Simulation summary

| Compound | Space group | System | Functional | Remark | Result |
|---|---|---|---|---|---|
| Ge(SeO<sub>3</sub>)<sub>2</sub> | Pa-3, cubic | - | r2SCAN | - | one-dimensional rms displacement of Ge atoms at 0 K 0.035 Å; one-dimensional rms displacement of Se atoms at 0 K 0.038 Å; one-dimensional rms displacement of O atoms at 0 K 0.059 Å |
| HfZrRh<sub>2</sub>Sb<sub>2</sub> | R3m, rhombohedral | at 600 kelvin | r2SCAN | - | 50% thermal conductivity accumulation frequency 73 cm-1; 90% thermal conductivity accumulation frequency 138 cm-1 |
| Sr<sub>3</sub>CaO<sub>4</sub> | Cmmm, orthorhombic | - | r2SCAN | - | rms displacement of O along the a axis at 298 K 0.086 Å; rms displacement u<sub>rms</sub> of O along [010] at T = 298 K 0.087 Å; root-mean-square displacement of oxygen along the c axis at 298 K 0.087 Å |
| BaPdSn<sub>3</sub> | I4mm, tetragonal | - | r2SCAN | - | Drude plasma energy 4.6 eV; r.m.s. band velocity at the Fermi level 0.81 ×10⁶ m/s; logarithmic average phonon frequency ω<sub>log</sub> 10 meV; ħω̄_2 12 meV; electron-phonon coupling constant λ times mean square phonon energy 53 meV²; phonon energy ħω where cumulative λ(ω) reaches λ/2 10 meV |
| CuGaSiSe<sub>4</sub> | I-4, tetragonal | at 300 kelvin | r2SCAN | - | 50% thermal conductivity accumulation frequency 37 cm-1; 90% thermal conductivity accumulation frequency 59 cm-1 |
| nickel chromate (NiCrO<sub>4</sub>) | Cmcm, orthorhombic | - | r2SCAN+U | - | one-dimensional rms displacement of Ni atoms at 0 K 0.040 Å; one-dimensional rms displacement of Cr atoms at 0 K 0.037 Å; one-dimensional rms displacement of O atoms at 0 K 0.058 Å |
| double perovskite Ba<sub>2</sub>YBiO<sub>6</sub> | - | - | r2SCAN | has imaginary modes | high-frequency dielectric constant ε<sub>∞</sub> 4.31; refractive index n 2.08; n<sub>max</sub> − n<sub>min</sub> 0.000; below-bandgap Fresnel reflectance 0.123; electronic polarizability 20.0 Å³ per formula unit; highest LO frequency of the IR-active modes 676 cm-1 |
| Hg<sub>5</sub>TeS<sub>4</sub> | P3m1, trigonal | - | r2SCAN+rVV10 | without LO-TO splitting | ω<sub>max</sub>(Γ) 284 cm-1 |